Calculated properties

MgFePd6 intermetallic (space group P4/mmm), ε_biax = +1% in the (001) plane | EAM (force field) | cell volume per atom 15.1 Å³/atom
Ir2Ga5 intermetallic (space group C2/c), -3% uniaxial deformation along [010] | HSE03 | cell volume per atom 16.0 Å³/atom